DFT results

Compound; Symmetry; Case; Theory; Remark; Result
Bi2S2Se; R-3m; -; HSE06+D3; -; V/N 27.4 A^3/atom
Cu2CoBr4 (copper cobalt bromide); I-42m, No. 121; (1 0 1) surface, 9.9 Å thick film; HISS; -; max. atomic spin moment m_s 2.692 Bohr magnetons
Pd6Sb2Si (10-10); P-62m, No. 189; 6.0 Å thick film; HSE06; -; calculated energy gap 0.00 eV
Ti2SnN; P63/mmc; (11-20) surface, 4.7 Å film; r2SCAN; -; work function φ 3.43 eV
strontium oxyorthosilicate; P4/ncc, No. 130; Bi at the Sr position (6-fold site), 1 in every 12 substituted; PBEsol+D3(BJ); -; "net spin magnetization integrated over the cell 0.997 Bohr magnetons; max. atomic spin moment m_s 0.376 Bohr magnetons"
Na2AgPbCl6 (sodium silver lead chloride); R3, No. 146; neutral Ag-on-Na antisite defect (site 2 of 2), supercell size: 30 atoms, reference: pure elements; BEEF-vdW; doubtful: it includes the strain energy of another functional's geometry; defect formation enthalpy ΔH_f 2.73 eV
ordered Sc0.5In0.25Al0.25N; Cmmm, No. 65; Ca at the Sc position, 1 in every 8 substituted; PET-OMat-S (machine-learned potential); -; substitution energy 3.13 eV
VHf2TaC4 (vanadium hafnium tantalum carbide); R-3m, No. 166; neutral vanadium vacancy, supercell of 32 atoms; AM05; -; electronic DOS in a window of about ±0.4 eV centered on the Fermi energy 0.317 states/eV per atom
Ge2Si3Sn; P1, No. 1; neutral Ge vacancy (next to 2 Ge and 2 Si), supercell of 48 atoms; r2SCAN; -; calculated E_LUMO − E_HOMO 0.000 eV
Pd-Au-Cu-Sn compound Pd2Au7CuSn6; Pm, No. 6; Ag at the Au position (site 6 of 7), 1 in every 14 substituted; r2SCAN+SOC; -; electronic DOS in a window of about ±0.4 eV centered on the Fermi energy 0.337 states/eV per atom
Hf2CoN2 (hafnium cobalt nitride); I4/mmm, No. 139; (0 0 1) surface, 11.6 Å thick film; PET-OMat-S (machine-learned potential); -; γ_surf 1.28 J m-2
CuSnSb; F-43m; -; PBEsol; -; calculated energy gap 0.00 eV
β-OsP4; P-1; (001) surface, 4.7 Å film; HSE06; doubtful: it includes the strain energy of another functional's geometry; γ_surf 1.82 J m-2
Mg-Sn-Bi compound Mg6Sn5Bi; C2/m, No. 12; Sb at the Sn position (site 3 of 3), 1 in every 10 substituted; BEEF-vdW; -; electronic DOS in a window of about ±0.4 eV centered on the Fermi energy 0.443 states/eV per atom
AsSi2Zr5; Fmmm, No. 69; neutral As vacancy, supercell size: 32 atoms, reference: pure elements; LDA; doubtful: it includes the strain energy of another functional's geometry; defect formation enthalpy ΔH_f 5.73 eV
Pt-Ag compound PtAg; Pmmn, No. 59; (0 1 0) surface, 4.7 Å thick film; rMS-RPBEl; -; work function φ 5.11 eV
As5Ga5In2Sb2; Cm, No. 8; -; r2SCAN; -; "length of lattice vector a 7.264 Å; unit cell dimension b 4.194 Å; c 24.14 Å"
ordered Ga0.2Al0.8P0.2As0.8 (0 1 0); Cm, No. 8; 8.0 Å thick film; HSE06; -; γ_surf 0.81 J m-2
Ba-Au-Cu compound BaAuCu; P-6m2, No. 187; -; r2SCAN; doubtful; electronic DOS in a window of about ±0.4 eV centered on the Fermi energy 0.388 states/eV per atom
ordered ReS1.5Se0.5; P-1, No. 2; -; MACE-MPA-0+D3(BJ) (machine-learned potential); -; "modulus of rigidity (Hill average) 31.24 GPa; Young's modulus E in the Hill approximation 81.00 GPa; Poisson's ratio (Hill) 0.297"
Ir-In compound Ir2In3; P-3m1, No. 164; (0001) surface, 16.5 Å thick film; HISS; doubtful: it includes the strain energy of another functional's geometry; γ_surf 1.21 J m-2
Cs2CaCl2IBr; Cmcm; -; PET-OMAD-S (machine-learned potential); -; V/N 37.8 A^3/atom
InAl2C; P63/mmc; (10-10) surface, 5.4 Å film; r2SCAN; -; γ_surf 0.91 J m-2
Ru-Zn-Cd compound RuZn3Cd3; C2/m, No. 12; -; r2SCAN+SOC; -; calculated energy gap 0.00 eV
Ca8Bi5S (calcium bismuth sulfide); I-4, No. 82; neutral Bi vacancy (site 1 of 2), supercell size: 28 atoms, reference: pure elements; LDA; doubtful: it includes the strain energy of another functional's geometry; defect formation enthalpy ΔH_f 1.57 eV
NbVSb4 (niobium vanadium antimonide); Cm, No. 8; Ti at the Nb position, 1 in every 6 substituted; AM05; -; electronic DOS in a window of about ±0.4 eV centered on the Fermi energy 0.420 states/eV per atom
Cu2MnSiSe4; I-42m; Sb substituting for Si, 1 in 4; r2SCAN; -; "length of lattice vector a 5.675 Å; c 11.06 Å; ⟨d_NN⟩ (dopant site, 4-fold coordination) 2.650 Å; ΔV/V (per-atom volumes) 2.823 %"
CuAl2-type iron digermanide; -; Co at the Fe position, 1 in every 8 substituted; r2SCAN; -; "length of lattice vector a 5.919 Å; c 4.907 Å; ⟨d_NN⟩ (dopant site, 10-fold coordination) 2.538 Å; ΔV/V (per-atom volumes) -0.192 %"
Br13Cs6Li9S2; Cm, No. 8; closely spaced impurity pair; PBEsol; -; pairwise interaction energy ΔE_int (positive = repulsive) -2.303 eV
Li2O; Fm-3m; Sc substituting for Li, 1 in 32; LDA; -; substitution energy 3.82 eV
Al2As2InSb (1 0 0); I-4m2, No. 119; 8.5 Å thick film; HSE06; -; γ_surf 0.62 J m-2
Au-Cu-Zn compound AuCu2Zn; I4/mmm, No. 139; (1 0 0) surface, 7.5 Å thick film; PBEsol; -; γ_surf 1.46 J m-2